Relaxed structures from a DFT study of Cu on Al's site at the Al core of the 30° Shockley partial in AlSb (F-43m)

They can include metastable forms and reference structures, such as a clean host or a free molecule. Learned potentials proposed many of the starting structures, and made any amorphous part.

The defect in the dipole's cell (Al287CuSb288, charge -2), relaxed in r2SCAN:
576
Lattice="23.3494 -21.4254 1.0394 22.1577 21.4254 -0.9375 0 0 17.4789" pbc="T T T"
Sb 13.612 10.264 -0.41
Al 16.158 11.144 -0.261
Al 31.294 11.135 -0.33
Sb 18.731 6.686 -0.214
Sb 26.312 6.664 -0.18
Al 28.83 7.548 -0.239
Al 21.261 7.567 -0.177
Sb 21.229 10.239 -0.192
Sb 28.791 10.222 -0.242
Al 23.754 11.124 -0.186
Sb 16.182 13.815 -0.243
Al 18.715 14.707 -0.154
Al 26.269 14.687 -0.18
Al 18.803 4.016 -0.141
Al 26.392 3.99 -0.12
Sb 23.753 13.799 -0.147
Sb 18.788 17.381 -0.07
Sb 26.296 17.364 -0.097
Al 24.007 0.431 0.037
Al 16.573 0.461 0.045
Al 21.318 18.278 -0.034
Sb 14.117 -0.485 0.134
Al 29.277 -3.125 0.241
Al 14.14 -3.167 0.298
Sb 34.483 -3.896 0.387
Al 11.683 -6.868 0.5
Al 34.461 -6.592 0.498
Sb 11.71 -4.237 0.507
Sb 9.134 -7.633 0.641
Al 6.638 -3.15 0.772
Al 37.079 -3.091 0.856
Sb 6.695 -0.456 0.932
Al 4.244 0.485 1.045
Sb 44.894 -0.464 1.17
Al 42.385 0.436 1.221
Sb 4.606 3.143 1.32
Sb 37.211 -0.416 1.355
Al 7.173 4.018 1.392
Sb 7.238 6.697 1.492
Al 37.582 4.074 1.617
Sb 37.616 6.74 1.66
Al 9.79 7.561 1.697
Sb 12.44 3.079 1.824
Sb 35.076 3.246 1.809
Al 32.589 7.614 1.806
Sb 32.566 10.277 1.833
Al 12.35 11.19 1.753
Sb 14.912 6.689 1.864
Sb 30.096 6.671 1.938
Sb 17.433 10.244 1.935
Sb 10.435 -0.667 1.997
Al 14.969 4.014 1.95
Al 30.169 3.991 2
Sb 22.528 6.67 2.015
Al 17.452 7.572 1.96
Al 25.051 7.553 2.006
Sb 25.014 10.227 1.995
Al 19.964 11.134 1.993
Al 27.532 11.11 1.951
Sb 19.979 13.808 2.031
Sb 27.521 13.783 1.986
Sb 32.75 -0.46 2.117
Sb 20.078 3.114 2.066
Sb 27.658 3.102 2.069
Al 22.603 3.998 2.08
Al 22.503 14.698 2.051
Sb 22.56 17.374 2.143
Al 25.079 18.279 2.118
Sb 25.306 -0.46 2.218
Al 20.241 0.446 2.241
Al 27.824 0.427 2.177
Sb 17.731 -0.448 2.29
Al 12.82 0.453 2.252
Sb 20.398 -18.303 2.398
Al 22.912 -17.396 2.36
Sb 22.989 -14.717 2.442
Al 22.99 -6.689 2.446
Sb 22.927 -4.015 2.374
Al 17.875 -3.121 2.402
Al 25.453 -3.132 2.378
Al 17.969 -13.811 2.507
Al 25.515 -13.824 2.451
Sb 17.974 -11.137 2.534
Sb 25.546 -11.145 2.48
Al 20.49 -10.25 2.484
Al 28.079 -10.256 2.525
Sb 20.468 -7.575 2.465
Sb 28.075 -7.579 2.495
Al 15.417 -6.706 2.55
Sb 15.374 -4.03 2.498
Sb 30.572 -4.008 2.471
Al 33.114 -3.089 2.507
Al 30.614 -6.684 2.57
Al 10.397 -3.282 2.618
Al 35.079 0.695 2.609
Sb 33.169 -11.169 2.683
Al 12.934 -10.291 2.676
Sb 12.918 -7.626 2.711
Sb 35.721 -7.543 2.728
Al 7.872 -6.758 2.841
Sb 7.885 -4.092 2.904
Al 38.277 -6.69 2.973
Al 8.16 0.461 3.002
Sb 38.325 -4.014 3.068
Al 40.886 -3.152 3.169
Sb 3.078 -0.462 3.239
Al 0.58 0.453 3.302
Sb 41.152 -0.477 3.401
Al 38.646 0.384 3.498
Sb 8.5 3.087 3.561
Sb 38.802 3.094 3.754
Al 11.077 3.921 3.94
Sb 11.075 6.623 3.913
Al 36.366 7.605 3.865
Al 33.876 4.165 4.004
Sb 33.828 6.809 3.997
Al 13.611 7.565 4.026
Sb 13.613 10.256 3.967
Al 31.308 11.136 4.038
Al 28.837 7.56 4.128
Sb 28.797 10.234 4.126
Al 16.156 11.143 4.107
Sb 16.173 13.822 4.138
Sb 16.256 3.116 4.176
Sb 31.43 3.097 4.176
Al 18.795 4 4.233
Al 26.394 3.992 4.247
Sb 18.727 6.672 4.158
Sb 26.321 6.668 4.188
Al 21.257 7.561 4.194
Sb 21.232 10.235 4.178
Al 23.757 11.124 4.184
Sb 23.768 13.801 4.222
Al 18.713 14.701 4.22
Al 26.287 14.695 4.189
Al 31.535 0.397 4.329
Sb 23.878 3.106 4.274
Sb 18.771 17.376 4.324
Sb 26.343 17.375 4.27
Al 21.303 18.276 4.342
Sb 21.538 -0.454 4.415
Sb 29.027 -0.465 4.41
Al 24.046 0.435 4.394
Al 16.408 0.453 4.443
Sb 24.162 -18.292 4.54
Al 21.658 -3.126 4.549
Al 19.142 -17.408 4.599
Al 26.695 -17.386 4.552
Sb 26.779 -14.709 4.64
Al 21.726 -13.827 4.635
Sb 24.258 -7.58 4.64
Sb 19.146 -4.018 4.583
Sb 26.734 -4.023 4.584
Al 29.268 -3.129 4.625
Sb 13.878 -0.466 4.562
Sb 19.21 -14.724 4.676
Al 29.318 -13.819 4.707
Sb 21.747 -11.147 4.666
Sb 29.36 -11.137 4.725
Al 16.716 -10.258 4.731
Al 24.272 -10.256 4.661
Sb 16.694 -7.586 4.719
Al 19.206 -6.692 4.651
Al 26.79 -6.697 4.666
Al 14.096 -3.137 4.673
Sb 14.211 -11.162 4.83
Al 31.904 -10.242 4.844
Sb 31.921 -7.55 4.784
Sb 34.487 -3.904 4.776
Al 11.623 -6.696 4.878
Al 34.464 -6.606 4.884
Sb 11.588 -3.997 4.891
Sb 9.128 -7.619 5.012
Al 6.707 -3.156 5.136
Sb 6.973 -0.472 5.242
Al 35.123 0.705 5.228
Al 37.079 -3.108 5.26
Al 4.44 0.454 5.378
Sb 44.816 -0.464 5.565
Al 42.311 0.439 5.647
Sb 37.438 -0.478 5.725
Sb 4.636 3.128 5.68
Al 7.191 4.008 5.742
Sb 7.248 6.689 5.85
Al 37.61 4.068 5.962
Sb 37.626 6.735 6.028
Sb 35.118 3.225 6.135
Al 9.795 7.559 6.061
Al 12.348 11.188 6.128
Sb 12.399 3.052 6.217
Sb 14.899 6.669 6.24
Al 32.583 7.62 6.209
Sb 32.564 10.282 6.215
Al 14.946 3.987 6.329
Al 30.158 3.995 6.344
Sb 30.09 6.675 6.308
Al 17.442 7.561 6.326
Sb 17.429 10.235 6.299
Al 27.53 11.106 6.323
Sb 20.084 3.114 6.435
Sb 27.649 3.102 6.439
Al 22.608 3.998 6.449
Sb 22.53 6.67 6.385
Al 25.053 7.552 6.373
Sb 25.013 10.225 6.365
Al 19.962 11.127 6.36
Sb 19.982 13.801 6.398
Sb 27.515 13.778 6.364
Al 22.506 14.696 6.414
Sb 32.967 -0.402 6.476
Sb 22.57 17.373 6.502
Al 25.088 18.283 6.471
Sb 17.761 -0.454 6.592
Sb 25.275 -0.464 6.609
Al 20.263 0.446 6.575
Al 27.782 0.427 6.584
Al 22.9 -17.395 6.735
Sb 22.922 -4.018 6.747
Al 25.445 -3.135 6.749
Sb 20.38 -18.302 6.775
Sb 22.983 -14.716 6.814
Al 25.509 -13.816 6.823
Sb 25.546 -11.138 6.85
Sb 20.465 -7.576 6.841
Al 22.986 -6.691 6.819
Sb 15.377 -4.037 6.839
Sb 30.598 -3.986 6.841
Al 17.877 -3.126 6.756
Al 12.663 0.434 6.804
Al 17.975 -13.81 6.877
Sb 17.975 -11.136 6.909
Al 20.49 -10.251 6.857
Al 28.081 -10.248 6.899
Sb 28.084 -7.569 6.865
Al 15.423 -6.711 6.905
Al 30.626 -6.669 6.947
Al 33.146 -3.055 6.906
Al 12.933 -10.294 7.012
Sb 12.921 -7.631 7.005
Sb 33.169 -11.172 7.054
Sb 35.714 -7.545 7.114
Al 7.866 -6.768 7.221
Al 10.371 -3.277 7.195
Sb 7.862 -4.106 7.313
Al 38.267 -6.691 7.364
Sb 38.298 -4.015 7.473
Sb 3.12 -0.455 7.532
Al 40.858 -3.145 7.562
Al 0.615 0.452 7.624
Al 7.999 0.489 7.558
Sb 10.368 -0.659 7.81
Sb 41.052 -0.463 7.83
Al 38.536 0.454 7.996
Sb 8.461 3.117 7.952
Sb 38.782 3.137 8.145
Al 36.362 7.609 8.231
Al 11.054 3.936 8.323
Sb 11.065 6.633 8.287
Sb 13.612 10.258 8.34
Al 33.878 4.042 8.357
Sb 33.853 6.719 8.355
Al 13.605 7.569 8.397
Al 31.293 11.136 8.41
Sb 16.277 3.117 8.544
Sb 31.398 3.121 8.536
Sb 18.73 6.686 8.529
Al 28.828 7.548 8.502
Sb 28.79 10.222 8.498
Al 16.158 11.139 8.472
Sb 16.181 13.808 8.508
Al 31.631 0.453 8.636
Sb 23.874 3.103 8.647
Al 18.803 4.016 8.6
Al 26.392 3.99 8.621
Sb 26.312 6.664 8.561
Al 21.261 7.566 8.563
Sb 21.229 10.239 8.551
Al 23.753 11.123 8.555
Sb 23.753 13.798 8.595
Al 18.713 14.704 8.582
Al 26.269 14.687 8.561
Sb 26.296 17.363 8.646
Sb 29.108 -0.455 8.745
Sb 18.784 17.376 8.689
Al 21.315 18.275 8.703
Sb 21.491 -0.454 8.797
Al 24.007 0.43 8.778
Al 16.573 0.461 8.785
Sb 24.17 -18.294 8.901
Al 26.704 -17.389 8.909
Sb 26.737 -4.016 8.948
Al 21.646 -3.125 8.92
Sb 14.117 -0.485 8.874
Al 19.139 -17.406 8.984
Sb 26.782 -14.712 9
Al 21.724 -13.826 9.009
Sb 21.75 -11.147 9.036
Al 24.274 -10.255 9.033
Sb 24.262 -7.579 9.008
Al 19.193 -6.689 9.023
Al 26.793 -6.691 9.035
Sb 19.13 -4.014 8.955
Al 14.14 -3.167 9.038
Al 29.272 -3.126 8.99
Sb 19.208 -14.722 9.051
Al 29.324 -13.83 9.07
Sb 29.361 -11.146 9.093
Al 16.704 -10.258 9.101
Sb 16.677 -7.582 9.092
Sb 14.188 -11.142 9.198
Al 31.901 -10.244 9.216
Sb 31.917 -7.553 9.159
Al 11.682 -6.867 9.24
Sb 11.71 -4.236 9.247
Sb 34.473 -3.899 9.174
Al 34.457 -6.597 9.273
Sb 9.134 -7.633 9.382
Al 6.639 -3.15 9.513
Al 37.066 -3.105 9.708
Sb 6.695 -0.456 9.672
Al 4.243 0.484 9.786
Sb 44.887 -0.467 9.91
Al 42.375 0.429 9.998
Sb 37.213 -0.43 10.144
Sb 4.605 3.142 10.06
Al 7.172 4.017 10.132
Sb 7.237 6.695 10.232
Al 37.58 4.066 10.369
Sb 37.616 6.734 10.398
Al 9.788 7.562 10.438
Al 32.59 7.612 10.545
Al 12.346 11.205 10.498
Sb 12.44 3.079 10.564
Sb 35.076 3.232 10.554
Sb 14.911 6.69 10.606
Sb 32.567 10.276 10.57
Sb 10.435 -0.667 10.737
Al 14.969 4.014 10.69
Al 30.168 3.992 10.744
Sb 30.096 6.672 10.677
Al 17.448 7.581 10.699
Al 25.05 7.554 10.746
Sb 25.012 10.228 10.736
Sb 17.426 10.253 10.677
Al 19.959 11.139 10.732
Al 27.531 11.111 10.691
Sb 27.519 13.783 10.727
Sb 20.078 3.115 10.807
Sb 27.658 3.101 10.808
Al 22.603 3.998 10.82
Sb 22.527 6.671 10.756
Sb 19.969 13.813 10.775
Al 22.495 14.699 10.79
Sb 32.759 -0.486 10.867
Al 27.827 0.425 10.923
Sb 22.552 17.375 10.885
Al 25.072 18.278 10.858
Sb 25.308 -0.461 10.957
Sb 17.731 -0.448 11.03
Al 20.241 0.447 10.982
Al 12.819 0.453 10.992
Sb 20.394 -18.308 11.144
Al 22.908 -17.399 11.102
Sb 22.927 -4.016 11.111
Al 17.876 -3.121 11.142
Al 25.453 -3.133 11.116
Sb 22.986 -14.72 11.183
Al 17.967 -13.813 11.25
Al 25.512 -13.826 11.191
Sb 25.542 -11.149 11.22
Al 20.489 -10.251 11.223
Sb 20.468 -7.576 11.204
Sb 28.069 -7.584 11.234
Al 22.989 -6.69 11.185
Sb 15.375 -4.03 11.238
Sb 30.56 -4.011 11.206
Sb 17.973 -11.138 11.273
Al 28.075 -10.259 11.266
Al 15.418 -6.706 11.289
Al 30.604 -6.685 11.32
Al 33.11 -3.123 11.336
Sb 33.169 -11.17 11.427
Al 12.934 -10.291 11.415
Sb 12.919 -7.626 11.45
Al 10.397 -3.282 11.359
Al 35.075 0.688 11.394
Sb 35.725 -7.535 11.487
Al 7.871 -6.758 11.581
Sb 7.884 -4.092 11.645
Al 38.276 -6.628 11.707
Al 8.159 0.461 11.742
Sb 38.252 -3.994 11.916
Al 40.801 -3.177 11.906
Sb 3.075 -0.463 11.978
Al 0.574 0.449 12.045
Sb 41.123 -0.496 12.151
Al 38.615 0.375 12.333
Sb 8.5 3.087 12.3
Sb 38.804 3.095 12.5
Al 36.366 7.606 12.603
Al 11.076 3.923 12.68
Al 33.876 4.163 12.745
Sb 11.075 6.625 12.653
Sb 33.829 6.808 12.734
Sb 13.612 10.263 12.707
Al 13.61 7.574 12.766
Al 31.309 11.135 12.776
Al 16.149 11.171 12.848
Sb 16.256 3.117 12.916
Sb 31.43 3.097 12.914
Sb 18.724 6.679 12.898
Sb 26.321 6.667 12.928
Al 21.255 7.565 12.934
Al 28.837 7.561 12.868
Sb 21.228 10.239 12.918
Sb 28.797 10.235 12.865
Al 23.754 11.127 12.924
Sb 16.154 13.843 12.881
Al 26.282 14.695 12.929
Sb 23.879 3.106 13.013
Al 18.793 4.006 12.973
Al 26.394 3.991 12.987
Sb 23.762 13.804 12.961
Al 18.691 14.717 12.96
Sb 26.338 17.376 13.01
Sb 29.036 -0.466 13.149
Al 24.046 0.435 13.134
Al 31.551 0.396 13.071
Sb 18.742 17.389 13.06
Al 21.275 18.273 13.079
Sb 21.539 -0.454 13.154
Al 16.408 0.454 13.183
Sb 24.159 -18.296 13.281
Al 19.136 -17.403 13.345
Al 26.691 -17.388 13.292
Sb 19.149 -4.018 13.322
Sb 26.729 -4.023 13.323
Al 21.661 -3.126 13.288
Sb 13.878 -0.466 13.301
Sb 19.213 -14.72 13.418
Sb 26.776 -14.712 13.379
Al 21.726 -13.824 13.376
Al 29.314 -13.821 13.446
Sb 21.748 -11.145 13.406
Al 24.272 -10.255 13.401
Sb 24.257 -7.58 13.379
Al 19.207 -6.691 13.391
Al 26.788 -6.697 13.406
Al 14.097 -3.136 13.412
Al 29.264 -3.133 13.363
Sb 29.356 -11.142 13.464
Al 16.717 -10.257 13.47
Sb 16.695 -7.585 13.458
Sb 31.923 -7.553 13.52
Sb 34.591 -3.86 13.495
Sb 14.212 -11.161 13.567
Al 31.896 -10.238 13.583
Al 11.624 -6.696 13.617
Al 34.443 -6.527 13.612
Sb 11.589 -3.997 13.631
Sb 9.128 -7.62 13.75
Al 6.703 -3.156 13.876
Cu 37.044 -3.113 13.995
Sb 6.973 -0.472 13.981
Al 35.19 0.691 14.011
Al 4.439 0.454 14.116
Sb 44.81 -0.467 14.305
Al 42.298 0.424 14.386
Sb 4.636 3.127 14.418
Sb 37.421 -0.595 14.487
Al 7.191 4.009 14.482
Sb 7.249 6.691 14.588
Al 37.607 4.077 14.7
Sb 37.626 6.743 14.767
Al 9.795 7.565 14.799
Sb 35.117 3.23 14.874
Al 32.584 7.62 14.946
Al 12.346 11.218 14.86
Sb 12.399 3.054 14.956
Sb 14.899 6.672 14.979
Sb 30.091 6.676 15.047
Sb 17.424 10.246 15.038
Sb 32.565 10.282 14.954
Al 14.946 3.991 15.069
Al 30.159 3.997 15.08
Sb 22.53 6.671 15.123
Al 17.44 7.571 15.067
Al 25.053 7.553 15.112
Sb 25.012 10.226 15.103
Al 19.957 11.134 15.1
Al 27.53 11.107 15.062
Sb 19.974 13.808 15.133
Sb 27.514 13.778 15.102
Sb 32.984 -0.405 15.207
Sb 20.084 3.115 15.173
Sb 27.65 3.101 15.178
Al 22.608 3.999 15.188
Al 22.499 14.699 15.154
Sb 22.56 17.375 15.236
Al 25.08 18.284 15.21
Sb 17.761 -0.454 15.331
Sb 25.277 -0.464 15.348
Al 20.263 0.447 15.314
Al 27.784 0.425 15.317
Sb 20.377 -18.311 15.513
Al 22.893 -17.398 15.474
Sb 22.924 -4.017 15.489
Al 17.879 -3.125 15.496
Al 25.448 -3.135 15.49
Al 12.663 0.435 15.543
Sb 22.982 -14.718 15.553
Al 17.974 -13.804 15.615
Al 25.507 -13.817 15.562
Sb 17.976 -11.131 15.648
Sb 25.545 -11.139 15.589
Al 20.492 -10.248 15.596
Al 28.079 -10.248 15.637
Sb 20.466 -7.574 15.581
Sb 28.083 -7.57 15.604
Al 15.424 -6.711 15.644
Al 22.988 -6.69 15.559
Sb 15.378 -4.036 15.578
Sb 30.596 -3.983 15.576
Al 33.16 -3.075 15.557
Sb 12.922 -7.631 15.744
Al 30.622 -6.664 15.673
Sb 33.173 -11.168 15.789
Al 12.934 -10.294 15.75
Sb 35.723 -7.521 15.825
Al 10.371 -3.277 15.933
Al 7.865 -6.768 15.96
Al 38.266 -6.609 16.111
Sb 7.862 -4.106 16.051
Sb 38.249 -3.955 16.099
Al 40.791 -3.159 16.303
Sb 3.121 -0.455 16.27
Al 7.999 0.489 16.296
Al 0.616 0.451 16.356
Sb 10.368 -0.659 16.549
Sb 41.034 -0.466 16.568
Al 38.514 0.481 16.641
Sb 8.461 3.118 16.691
Sb 38.787 3.154 16.883
Sb 11.066 6.635 17.025
Al 36.363 7.613 16.969
Al 11.054 3.937 17.062
Al 33.877 4.05 17.084
Sb 33.853 6.726 17.097
Al 13.605 7.574 17.134
Al 31.628 0.451 17.34
Sb 16.277 3.118 17.282
Sb 31.399 3.122 17.272
Sb 23.874 3.103 17.386
Sb 21.492 -0.453 17.535
Sb 29.108 -0.455 17.483
Sb 24.171 -18.294 17.638
Al 26.704 -17.389 17.647
Al 19.14 -17.397 17.717
Sb 26.783 -14.712 17.739
Al 21.727 -13.822 17.747
Sb 24.265 -7.576 17.749
Sb 19.131 -4.013 17.695
Sb 26.741 -4.014 17.692
Al 21.647 -3.125 17.66
Sb 19.212 -14.715 17.788
Al 29.324 -13.828 17.808
Sb 21.753 -11.143 17.776
Sb 29.362 -11.144 17.83
Al 16.705 -10.255 17.841
Al 24.276 -10.252 17.772
Sb 16.678 -7.581 17.832
Al 19.193 -6.688 17.763
Al 26.796 -6.69 17.773
Sb 14.189 -11.139 17.938
Al 31.903 -10.241 17.947
Sb 31.92 -7.55 17.888
